Simulation summary

The vacancy-fluorine pair (V_Si–F_i) in diamond cubic elemental silicon (charge state -1, Cs symmetry) was studied in HSE06 at r²SCAN's lattice (remark: the ground state's spin is unsure), where its bond length r(F–Si) at the defect centre (64-site cell, one-point Brillouin-zone sampling) equals 1.621 Å. Within RPBE at r²SCAN's lattice, F on O's site next to a vacancy of Si in alpha-quartz SiO2 in P3221 (charge +1, C1 symmetry) (remark: further local modes may be missing) is found to have a bond length r(F–Si) at the defect centre (72-site cell, one-point Brillouin-zone sampling) of 1.589 Å and an O-O bond distance at the defect in a 72-site cell with one k-point of 1.464 Å. An F atom (bonded to Si) of gaseous fluorotrimethylsilane (SiMe3F) (free molecule) was studied in r²SCAN+rVV10, where its interatomic distance between bonded F and Si atoms equals 1.61 Å. Within r²SCAN+rVV10, a surface F atom (bonded to Si; 0.9 Å below the surface's top heavy atom; one of 5 alike) of amorphous Si3N4 with 4.3 F and 4.3 NH per nm² (remark: one small patch, and a learned potential made the glass; the surface is metastable, as it has a lower form) is found to have an interatomic distance between bonded F and Si atoms of 1.59 Å. An F atom (in F2Si; bonded to Si; one of 2 alike) of reacted SiF2 (inserted into a surface Ge-Si bond) on Si0.5Ge0.5(100)-(2×1):H with one H per dimer atom (at a coverage of 0.82/nm²) was studied in r²SCAN+rVV10 (remark: one random arrangement of the alloy; other products may be lower), where its interatomic distance between bonded F and Si atoms equals 1.60 Å and its height above the topmost non-hydrogen atom of the adsorbate-free surface equals 2.4 Å. Within HSE06 at r²SCAN's lattice, the fluorine-titanium pair (F_C–Ti_Si) in 4H-carborundum (4H host, C1-symmetric defect of net charge +3) is found to have a shortest F–Si bond length at the defect of 1.918 Å. Within r²SCAN+rVV10, an F atom (bonded to Si, and to Zn of the surface) of intact adsorbed SiF4 on pristine am-InGaZnO4 surface (at a coverage of 0.86/nm²) (remark: one small patch, and a learned potential made the glass) is found to have an interatomic distance between bonded F and Si atoms of 1.73 Å, a F–Zn bond length to the surface of 1.99 Å and a height above the topmost non-hydrogen atom of the adsorbate-free surface of 0.2 Å.